Simulation summary

DFT-r2SCAN predicts that a 2D sheet of In$_2$Sb$_2$TeSe$_5$ (remark: doubtful: it includes the strain energy of another functional's geometry) has a mixing energy relative to isostructural InSbTe$_3$ and InSbSe$_3$ sheets of 23.13 meV/atom.
DFT (LDA) predicts that a 2D sheet of In$_2$Sb$_2$Te$_3$Se$_3$ (remark: doubtful: it includes the strain energy of another functional's geometry) has a mixing energy relative to isostructural InSbTe$_3$ and InSbSe$_3$ sheets of 20.65 meV/atom.